Simulation summary

SevenNet-l3i5 (machine-learned potential) predicts that neutral hydrogen in an interstitial position in GaBNSb (R3m) (28-atom host supercell, chemical potentials taken from the elemental phases) (remark: doubtful: it includes the strain energy of another functional's geometry) has a defect formation enthalpy ΔHf of 0.22 eV.
GGA-PBE gives Sn₃SbAs₂ (Immm) a N(E) within ~0.4 eV of EF of 0.450 states/eV per atom, a free-carrier plasma energy averaged over all directions of 7.842 eV and a ρ0λ averaged over transport directions of 10.42 10⁻¹⁶ Ω m².
GGA-PBEsol gives WGe2 (I4/mmm) a formation energy of -0.04 eV per atom.
PET-OMAD-S (machine-learned potential) predicts that zinc replacing gallium in Cu₂GaScO₄ (P3̄m1) (site fraction 1/4) has an energy of substitution of 1.42 eV.
MACE-MPA-0 (machine-learned potential) gives Na₃Ba₂SrP₃ (Amm2) a formation energy of -0.79 eV per atom.
r²SCAN+rVV10 gives L10 PdPt (P4/mmm) a N(E) within ~0.2 eV of EF of 1.779 states/eV per atom and an avg. Fermi velocity vF of 3.372 10⁵ m/s.
rigid-ion Morse (force field) predicts that SrMgSnZrO₆ (I4̄) has a maximum zone-centre phonon frequency ω_max of the modelled cell of 920.1 1/cm.
GGA-PBE predicts that the (010) surface of CoNiB2 (Pmc21) (3.9 Å film) has a surface energy γ of 2.39 J/m2.
DFT-LDA gives the alpha-bismuth (112̄0) surface (film thickness 4.5 Å) a N(E) within ~0.2 eV of EF of 0.322 states/eV per atom.
SevenNet-l3i5 (machine-learned potential) gives carbon replacing nitrogen in GaN (gallium nitride) (site fraction 1/18) an energy of substitution of 2.56 eV.
HSE06@PBE predicts that the (112̄0) surface plane of Ca₂NF (calcium nitride fluoride) (R3̄m) (film thickness 5.3 Å) has an electron affinity (EA) of 2.19 eV.
GGA-PBEsol gives yttrium replacing terbium in TbLaCo₄ (F4̄3m) (site fraction 1/4) a lattice parameter a of 7.060 Å, a doped-site bond distance d_avg, averaged over the 16 nearest neighbours of 2.967 Å and a volume change per atom of 0.526 %.
PET-MAD-S 1.6+D3(BJ) (machine-learned potential) gives a 2D sheet of ordered Mg₀.₅Zn₀.₅Cl₂ (P2/m) (1 layer thick) a formation energy of -1.76 eV per atom.
r²SCAN predicts that a neutral Ga vacancy in InGaN2 (P-4m2) (under -0.5% of biaxial strain in the (001) plane (on the ordered crystal's own axes), 32-atom cell) has a net spin magnetization integrated over the cell of 3 μ_B and a highest spin moment of any atom of 0.493 μ_B.
GGA-PBE gives AgCuBr2 (R3m) a directionally averaged hole effective mass (harmonic mean) of 0.515 m0, a Hill shear modulus of 6.89 GPa, an E_VRH of 19.34 GPa, a stiffness matrix element C11 of 41.28 GPa and a stiffness matrix element C12 of 25.48 GPa.
GGA-PBE gives neutral antisite germanium on the silicon sublattice (site 1 of 2) in ordered Si₀.₇₅Ge₀.₂₅O₂ (C2) (24-atom host supercell, chemical potentials taken from the elemental phases) a defect formation enthalpy ΔHf of 3.63 eV.
GGA-PBE predicts that the (001) surface of TaNb2C3 (I4/mmm) (20.2 Å film) has a surface energy γ of 1.45 J/m2.
DFT-LDA predicts that a neutral Se vacancy in Mo2S2SeTe (P3m1) (24-atom cell, from the pure elements) (remark: doubtful: it includes the strain energy of another functional's geometry) has a defect formation enthalpy ΔHf of 3.26 eV.
SevenNet-l3i5 (machine-learned potential) gives MgZnGe2O6 (R3) a formation energy of -1.84 eV per atom.
PBE+D3(BJ) predicts that a 2D sheet of WMo₃SeTe₇ (Pm) (1 layer thick) (remark: doubtful) has a workfunction of 4.46 eV.
GGA-PBEsol predicts that a neutral carbon monovacancy in Sc₂CO (R3̄m) (periodic cell with 28 atoms) has a N(E) within ~0.4 eV of EF of 0.180 states/eV per atom.
GGA-PBEsol gives a thin film exposing the (100) face of AlCu (approximately 11 Å thick, with In on the outermost Al sites) a mean nearest-neighbor separation of 2.541 Å, a geometric thickness (center to center of the outermost atoms) of 11.39 Å and a substituent–host nearest-neighbor distance in the film of 2.680 Å.
DFT-LDA gives AgCdIn (Fmmm) an incompressibility of 80 GPa.
GGA-PBE predicts that a sheet of HfZrP2Cl2 (Pm) (2 layers) (remark: doubtful) has an electron effective mass of 4.67 m0.